Calculated properties

compound; symmetry; system; method; remark; result
MnFe₂Ni₉; Cmmm, #65; +0.8% biaxial strain in the (001) plane; DFT-LDA; -; "electronic density of states near the Fermi level (within about 0.4 eV) 0.965 states/eV per atom; DOS spin polarization near EF -24.06 %; largest atomic spin magnetic moment 3.014 μ_B"
Ti₃Ta₂Nb₃C₄; P3m1, #156; +3.6% biaxial strain in the (0001) plane, other dimensions held; r²SCAN; -; "electronic density of states near the Fermi level (within about 0.4 eV) 0.698 states/eV per atom; energy difference ΔE with respect to the unstrained lattice 52.63 meV per atom; average in-plane stress (tensile positive) 15.85 GPa"
MnFePt; Fmm2, #42; -; GGA-PBEsol; -; "electronic density of states near the Fermi level (within about 0.4 eV) 1.174 states/eV per atom; largest atomic spin magnetic moment 2.422 μ_B"
ScTaMn₄; P6̄m2, #187; +1.6% biaxial strain in the (0001) plane; GGA-PBEsol; -; "electronic density of states near the Fermi level (within about 0.4 eV) 1.322 states/eV per atom; energy difference ΔE with respect to the unstrained lattice 6.730 meV per atom; average in-plane stress (tensile positive) 5.234 GPa"
Mo₃ReS₆Se₂; P3m1, #156; -; DFT-LDA; -; electronic density of states near the Fermi level (within about 0.4 eV) 0.239 states/eV per atom
Ta₂NbP₃; P3m1, #156; -; r²SCAN; -; electronic density of states near the Fermi level (within about 0.4 eV) 0.593 states/eV per atom
Sc₃B₅N₈; P3m1, #156; on the lattice of Al3B5N8; DFT-LDA; -; electronic density of states near the Fermi level (within about 0.4 eV) 0.269 states/eV per atom
Zr₃W₃Al₂C₄; P3m1, #156; -; DFT-LDA; -; electronic density of states near the Fermi level (within about 0.4 eV) 0.423 states/eV per atom
ZrNbO₄; P2₁2₁2, #18; -; MS2; doubtful: a missing or small moment may come from starting with too little spin, or none; electronic density of states near the Fermi level (within about 0.4 eV) 0.464 states/eV per atom
Si₅C₇; Cm, #8; -0.5% biaxial strain in the (010) plane; GGA-PBEsol; -; "electronic density of states near the Fermi level (within about 0.4 eV) 0.094 states/eV per atom; energy difference ΔE with respect to the unstrained lattice 0.698 meV per atom; average in-plane stress (tensile positive) -2.244 GPa"
PbVCSn; P3m1; on the lattice of PbSiCSn; rev-vdW-DF2; -; electronic density of states near the Fermi level (within about 0.4 eV) 0.589 states/eV per atom
spinel LiV₂O₄; -; -1.5% biaxial strain in the (001) plane; GGA-PBEsol; -; "electronic density of states near the Fermi level (within about 0.4 eV) 0.608 states/eV per atom; DOS spin polarization near EF 66.18 %; largest atomic spin magnetic moment 0.974 μ_B; energy difference ΔE with respect to the unstrained lattice 3.252 meV per atom; average in-plane stress (tensile positive) -3.521 GPa"
Li2FeO3; C2/m; -1% biaxial strain in the (001) plane; GGA-PBEsol; -; "electronic density of states near the Fermi level (within about 0.4 eV) 0.417 states/eV per atom; largest atomic spin magnetic moment 1.682 μ_B; energy difference ΔE with respect to the unstrained lattice 1.653 meV per atom; average in-plane stress (tensile positive) -3.082 GPa"
NbW₃S₈; Pmm2, #25; on the lattice of NbW3Se8; DFT-LDA; doubtful; electronic density of states near the Fermi level (within about 0.4 eV) 0.223 states/eV per atom
Ge2Si5C5; Cm; -; r²SCAN; doubtful; electronic density of states near the Fermi level (within about 0.4 eV) 0.101 states/eV per atom
murashkoite (FeP); -; -; GGA-PBEsol; doubtful: the average over energy may be far from the value at the Fermi level itself, and can even change the other way; electronic density of states near the Fermi level (within about 0.4 eV) 0.460 states/eV per atom
Cd₂VO₄; Fmmm, #69; on the lattice of Cd2MnO4; GGA-PBEsol; doubtful; electronic density of states near the Fermi level (within about 0.4 eV) 0.394 states/eV per atom
AlBN₂; P3m1, #156; -; r2SCAN+rVV10; doubtful; electronic density of states near the Fermi level (within about 0.4 eV) 0.086 states/eV per atom
Ag₁₀Cu₂Sn₃Sb; Pm, #6; -0.8% uniaxial strain along [010]; GGA-PBEsol; -; "electronic density of states near the Fermi level (within about 0.4 eV) 0.249 states/eV per atom; energy difference ΔE with respect to the unstrained lattice 0.288 meV per atom; σ (uniaxial, tension positive) -0.739 GPa"
WSi₃O₈; Cmmm, #65; -; r²SCAN; -; electronic density of states near the Fermi level (within about 0.4 eV) 0.260 states/eV per atom
Ge₂SbGaTe₅; P3m1, #156; P3m1 order with 20% unlike pairs; GGA-PBE; -; electronic density of states near the Fermi level (within about 0.4 eV) 0.335 states/eV per atom
W₂MoReS₈; P6̄m2, #187; -; DFT-LDA; -; "electronic density of states near the Fermi level (within about 0.4 eV) 0.253 states/eV per atom; largest atomic spin magnetic moment 0.000 μ_B"
Ta₅WN₆; R3, #146; at 6 GPa; GGA-PBEsol; doubtful; electronic density of states near the Fermi level (within about 0.4 eV) 0.380 states/eV per atom
ZrTiV₂O₈; C222, #21; -1% uniaxial strain along [100]; r²SCAN; -; "electronic density of states near the Fermi level (within about 0.4 eV) 0.401 states/eV per atom; DOS spin polarization near EF 99.49 %; largest atomic spin magnetic moment 1.045 μ_B"